| formula | system | method | remark | (+1/0) charge transition level above the a-InGaZnO$_4$ VBM [eV] | trap level (+1/0) below E$_C$ of a-InGaZnO$_4$ [eV] | (+1/0) charge transition level above the a-SiO$_2$ VBM [eV] | trap level (+1/0) below E$_C$ of a-SiO$_2$ [eV] |
|---|---|---|---|---|---|---|---|
| Ga-on-Si substitutional defect near the amorphous SiO$_2$/amorphous InGaZnO$_4$ heterointerface | 1.3 Å deep in the a-SiO$_2$ layer measured from interface 1, bonded to 4 O | hybrid DFT (HSE06) | one site in one model; a metastable level; involves a charge at which the stack's own anions bond to each other; this method missed its lab check | 1.05 | 1.58 | 1.51 | 5.96 |